With transition-state theory on r²SCAN+rVV10, we obtain for the reaction SiCl4 → SiCl3* + Cl* (dissociative adsorption) on adsorbate-free amorphous InGaZnO4 (in-plane supercell area of 1.16 nm²) (remark: this method missed its lab check on barriers; one patch of a glass that a learned potential made) a log10 of the rate constant (s⁻¹) for reaction from the adsorbed state at 100 °C of 9.1, a log10 of the rate constant (s⁻¹) for reaction from the adsorbed state at 200 °C of 9.8, a log10 of the rate constant (s⁻¹) for reaction from the adsorbed state at 300 °C of 10.2 and a log10 of the rate constant (s⁻¹) for reaction from the adsorbed state at 400 °C of 10.5. Calculations on aqueous [Cr(CH3N5)2(OH)2(H2O)2]⁺ (octahedral, quartet, ligand bound by 2 ring N, protonated at ring N ×2; ligand, in any protonation state: 5-aminotetrazolate) with B3LYP-D4/C-PCM with no outer waters yield a highest ν_harm of 3804 cm⁻¹. With r²SCAN+rVV10//rev-vdW-DF2, we obtain for Si2H6(ads) on Si-terminated t-MoSi2(112) (Cl precoverage = 4.8 nm⁻²) (in-plane cell area 1.24 nm²) (remark: the same calculation in rev-vdW-DF2 missed its lab check on clean surfaces) an E_ads (negative if bound) of -0.33 eV and a change in adsorption energy relative to the clean surface (positive = weaker binding) of 0.05 eV. With r²SCAN+rVV10//rev-vdW-DF2, we obtain for the reaction Cu(hfac)(cod)* → Cu(cyclo[CCH2CH2CHCHCH2CH2CH])(hfac)* + H* on Al-terminated θ-CuAl2(001) precovered with 21.9 Cu per nm² (1.83 nm² cell, cod: 1,5-cyclooctadiene, hfac: hexafluoroacetylacetonate) (remark: the same calculation in rev-vdW-DF2 missed its lab check on clean surfaces' barriers; the surface itself rearranges; the layer rearranges into a lower form than its reference; an adsorbed state may be short-lived; it may split as it lands; counts from the reactant's rearranged layer; the layer is metastable) an activation energy from the adsorbed reactant of 0.77 eV. With r²SCAN+rVV10, we obtain for a surface O atom (bonded to H and Hf, and to Ta of the adsorbate; donating an H bond to O; 0.3 Å above the adsorbate-free surface's top heavy atom) beside intact adsorbed TaF5 on monoclinic HfO2(-111) hydroxylated to 2.3 bridged and 2.3 terminal OH groups/nm² (coverage = 0.76/nm2) (remark: partly dissociated, with a bond stretched by over 18%; a bond of the surface opens) an O–H bond length of 0.99 Å, an O–Hf bond length of 2.21 Å, a d(O–Ta_ads) of 2.01 Å and a H···O distance of the donated hydrogen bond of 1.77 Å. Calculations on a shorted capacitor of (0001)-oriented wurtzite-type GaN with (001)-oriented, IrO2-terminated SrIrO3 electrodes (8 cation planes thick, cubic perovskite SrIrO3 strained to fit the film, single domain, planes counted from the interface that the polarization points away from) with r²SCAN+rVV10 (remark: not checked against measurements; an electrode reconstructed; an interface reacted) yield an average Bader charge of the cations in cation plane 1 of 1.64 e, an average Bader charge of the cations in cation plane 2 of 1.61 e, an average Bader charge of the cations in cation plane 3 of 1.62 e, an average Bader charge of the cations in cation plane 4 of 1.62 e, an average Bader charge of the cations in cation plane 5 of 1.62 e and an average Bader charge of the cations in cation plane 6 of 1.62 e. With DD-PBE0 on HSE06 geometries, we obtain for tantalum incorporated on the hafnium sublattice (Ta(Hf)) in HZO [Pc, no. 7] (polar orthorhombic phase, Hf and Zr in alternate (001) planes, charge -2, spin 1/2, about C1 symmetry, nucleus: Ta with 6 O at 2.06 to 2.36 Å, part of the defect and with the most spin) (remark: transition-metal guests' couplings missed their lab check; this charge is never the stable one; the orbital term is left out, and may be large; the isotropic part lacks core polarization) a tantalum-181 axial hyperfine constant (A∥ − a)/2 of 46.7 MHz. Calculations on a Si atom (in C8H21N2Si; bonded to H and 2 N, and to N of the surface) of reacted SiH2(NEt2)2 (split into C8H21N2Si (on N and Si) and H (on Si)) on clean (0001) surface of β-Si3N4 (coverage = 0.67/nm2) with HSE06 ΔSCF on r²SCAN+rVV10 geometries (remark: not checked against measurements; the surface is metastable, as it has a lower form; other products may be lower) yield a ΔEB Si 2p3/2 relative to SiH2(NEt2)2 in the gas phase, Si with 2 H and 2 N neighbours of 1.41 eV. With PBEsol ΔSCF on r²SCAN+rVV10 geometries, we obtain for a C atom (in C5H5Co; bonded to H, 2 C and Co; one of 5 alike) of the adsorbed product of the step CoCp2 → Co(C5H5)* + C5H5* on pristine W(110) (coverage = 0.88/nm2) (remark: its lab check passed, but had no case like this; the product may have lower forms) a C 1s BE (vs. EF, one-point calibration to experiment) of 284.55 eV. Calculations on a free-standing (001) nanofilm (thickness 2.95 nm) of niobium arsenide [I4_1md, no. 109] (20 atomic planes, top and bottom surfaces differ, upper one terminated by Nb) with PBEsol on rescaled r²SCAN geometries yield a maximum atomic magnetic moment of 0.77 μ_B, a lowest site magnetic moment (largest moment taken as positive) of -0.02 μ_B and a summed site magnetic moments Σm_i per 20-atom cell of 0.78 μ_B. With LAK on r²SCAN geometries, we obtain for an O atom (neighbours Zn at 1.91 Å (which has 4 O), In at 2.08 Å (5 O), In at 2.15 Å (5 O); 2.53 Å from the defect) at interstitial H (charge -1; as H on metal; nearest metals In at 1.9 Å, In at 2.2 Å, Ga at 2.8 Å, Zn at 2.9 Å and In at 2.9 Å) in a-In–Ga–Zn–O with cation ratio In:Ga:Zn = 3:1:1 (remark: such values missed their lab check; a learned potential made the glass; usually not the lowest form at this charge) a ¹⁷O quadrupole coupling C_Q (eQV_zz/h) of 4.08 MHz and an electric-field-gradient (EFG) asymmetry η of 0.45. Calculations on a surface Ta atom (bonded to 5 N, and to Cl and Mo of the adsorbate; 0.4 Å below the adsorbate-free surface's top heavy atom) beside intact adsorbed MoOCl4 on adsorbate-free cubic-phase TaN(100) with structural distortion (coverage = 0.65/nm2) with PBEsol ΔSCF on r²SCAN+rVV10 geometries (remark: its lab check passed, but had no case like this; the thin slab distorts; the surface is metastable, as it has a lower form; partly dissociated, with a bond stretched by over 18%; the slab is probably too thin, so it may be 0.4 eV off; at best metastable, as a reacted form is lower) yield a Ta 4f7/2 binding energy shift relative to the substrate peak of 0.06 eV. With PBEsol ΔSCF on r²SCAN+rVV10 geometries, we obtain for a Cl atom (bonded to Mo) of intact adsorbed MoO2Cl2 on clean hexagonal La2O3(0001) (coverage = 0.83/nm2) (remark: its lab check passed, but had no case like this; a little less sure, as it converged slowly) a Cl 2p3/2 core ionization energy (relative to the vacuum level of the surface with no adsorbate, calibrated using one experimental peak) of 202.99 eV. With r²SCAN-D4/SMD//B3LYP-D4, we obtain for the aqueous cleavage of the Si-O bond of Si-OH at a corner of the cage Si4O6, whose other corners bear H (a cluster model of SiO2) by water (helped by H3PO4) (with 3 extra explicit water molecules and 1 M etchant, via an associative route) (remark: this method missed its lab check) a Gibbs energy change ΔG for forming the prereaction complex from the separated reactants at 25 °C of 8.1 kJ/mol, a relative Gibbs energy of TS1 (Si-O formation, 25 °C, separated reactants taken as zero) of 44.8 kJ/mol, a relative Gibbs energy of intermediate 1 (adduct, 25 °C, separated reactants = 0) of 32.4 kJ/mol, a Gibbs free energy of the third intermediate (adduct) relative to the separated reactants at 25 °C of 32.3 kJ/mol, a free energy of the Si–O bond-breaking transition state TS4 relative to the isolated reactants at 25 °C of 43.6 kJ/mol and a G_rel of the product complex (25 °C, reference: infinitely separated reactants) of 11.4 kJ/mol. With rev-vdW-DF2, we obtain for the reaction TiCl4* + SiI3* → TiCl3* + SiClI3* on Si-terminated C49-TiSi2(021) (axes a < c < b) (remark: this method missed its lab check; the surface itself rearranges; an adsorbate has partly split; close to its periodic image, so may depend on the cell's size; DFT didn't follow the whole path) an activation energy relative to the separately adsorbed reactants of 0.47 eV. Calculations on one F atom replacing one O atom in amorphous Ga-Zn oxide (Ga:Zn atomic ratio 1:1) (O site originally coordinated by two Ga at 1.85 and 1.89 Å and one Zn at 1.97 Å) with HISS (remark: a learned potential made the glass; not checked against measurements; one site in one model; a lower form exists) yield a Fermi level, counted upwards from the conduction band minimum, at which the ion takes two electrons and parts into a neutral O vacancy and a distant ion (charge +1) of -0.07 eV. Calculations on the band of the C-C stretch of CH bonded to two C and Ru (the 3rd highest in wavenumber of 4 such; one mode per cell) at the reacting site after the step RuCp2 → Ru(C5H5)* + C5H5* on Ru(0001) covered by a quarter monolayer of hcp-hollow O in a (2×2) structure (in-plane cell area of 1.0 nm²) with rev-vdW-DF2 (remark: not checked against measurements; another conformer than in r2SCAN+rVV10; the product may have lower forms) yield an out-of-plane IR intensity per cell of 5.7 km/mol. With LAK on r²SCAN geometries, we obtain for a Ga atom (bonded to 4 O at 1.78 to 1.90 Å) (the higher in coupling of 2 such) in amorphous ternary oxide containing gallium and zinc in a mole ratio of 2 to 1 (pristine, quenched model 7) (remark: such values missed their lab check; a learned potential made the glass; the sign means little, as η is near 1) a quadrupole interaction constant C_Q of the ⁷¹Ga nucleus of 30.6 MHz. With r²SCAN+rVV10 on r²SCAN geometries, we obtain for (100) cleavage through a layer of interstitial H in molybdenum [Im-3m, no. 229] (hydrogen sheet concentration 2.52/nm², equivalent to 1 in every 4 primitive planar cells, neutral supercell, split at an interlayer distance of 1.58 Å) (remark: r2SCAN probably overstates the clean faces' magnetism) a change in relaxed cleavage energy per hydrogen atom (energy of segregation from the crystal to the cleaved surface, negative means embrittlement) of -1.41 eV and a relative change in relaxed cleavage energy compared with the pristine crystal of -7.6 %. Calculations on a free-standing θ-Al2O3(001) slab (C2/m) with 6 cation layers (Miller-indexed on a 11.8 × 2.9 × 5.6 Å cell, 2×1 surface supercell, 1 × (1 O → 2 Cl) on each face per 34 Å² cell) with one-shot HSE06 on r²SCAN+rVV10 orbitals and geometries (remark: not checked against measurements) yield an energy of the exchange reaction between the bare film and HCl, evolving H2O, per O replaced by 2 Cl (negative if exothermic) of -1.861 eV and an IP − IP_bare (each from the bulk valence band edge and averaged over both faces) of -1.55 eV. With r²SCAN on HSE06 geometries, we obtain for the bismuth–vacancy pair (E center) (Bi(Si)–V(Si)) in diamond cubic silicon [Fd-3m, no. 227] (+1 charge state, spin-1, near-Cs symmetry) (remark: the ground state is unsure) a net unpaired spin on all bismuth atoms combined of 0.02 electrons and a net unpaired spin on all silicon atoms combined of 1.98 electrons. Calculations on the gas-phase oxidative addition of H2S to Ni(CO)3 to form NiH(SH)(CO)3 with transition-state theory with Eckart tunneling on CCSD(T)//ωB97X-D3(BJ) (remark: the same calculation in ωB97M-V missed its lab check on rates; a large T1 diagnostic; may be far slower at low pressure; its basis overbinds saddles with such heavy atoms, so the barrier is probably too low) yield a log₁₀[k∞(100 °C)/(cm³ molec⁻¹ s⁻¹)] of -24.7, a log₁₀[k∞(200 °C)/(cm³ molec⁻¹ s⁻¹)] of -22.2, a log₁₀[k∞(300 °C)/(cm³ molec⁻¹ s⁻¹)] of -20.6 and a log₁₀[k∞(400 °C)/(cm³ molec⁻¹ s⁻¹)] of -19.4. Calculations on an N atom (in C6H18N3Si; bonded to 2 C and Si, and to Ta of the surface; one of 2 alike) of reacted SiH(NMe2)3 (split into C6H18N3Si (on Ta) and H (on Ta)) on pristine Ta(110) (coverage = 0.81/nm2) with RPBE ΔSCF on r²SCAN+rVV10 geometries (remark: its lab check passed, but had no case like this; other products may be lower) yield a N 1s BE (vs. EF, one-point calibration to experiment) of 399.10 eV. With HSE06-D3//r²SCAN+rVV10, we obtain for bare m-ZrO2(-111) with adsorbed TiI4 (coverage 0.75 × 10¹⁴ cm⁻², molecular state) (remark: not checked against measurements; at best metastable, as a reacted form is lower in r2SCAN+rVV10) an adsorption energy E_ads (negative = exothermic) of -4.02 eV.